Computed values

When CoZrF6 (R-3) is calculated with r2SCAN+rVV10, the density is 4.05 g/cm³, the energy above competing phases is 43 meV/atom and the cohesive energy is 5.40 eV/atom.
When As₄Sc₅Se (Immm) is calculated with r2SCAN+rVV10, the volume is 20.3 Å³ per atom.
When CaO₇Ti₂Zr (P1̄) is calculated with derived from HSE06, and from the study of self-trapping (r2SCAN, with the carrier's self-interaction removed), with any spin-orbit correction, the calculated band gap, with any spin-orbit shift, less the depth of the self-trapped electron's level is 3.38 eV.
When LaPtGa2 (Cmcm) is calculated with r2SCAN, the bulk modulus is 97 GPa.
When Cu₂SSe₂Si (Imm2) is calculated with r2SCAN+rVV10, the shear modulus is 31 GPa and the Young's modulus is 82 GPa.
We ran r2SCAN on Bi7V8WO32 (P1) and found that its largest atomic moment is 1.23 μB, its magnetisation is 0.00 T and its lead of parallel spins over the best other order is -5 meV per magnetic atom.
When Cu₅Si₂ (Cmcm) is calculated with r2SCAN, the volume is 12.5 Å³ per atom.
We ran r2SCAN+rVV10 on body-centered cubic Mo and found that its density is 10.26 g/cm³, its cohesive energy is 6.00 eV/atom and its states at Fermi level is 0.55 per eV per atom. Experiment gives Mo (Im-3m) a density of 10.3 g/cm³ (drawn) and a cohesive energy of 157.5 kcal/mol (bcc, heat of sublimation).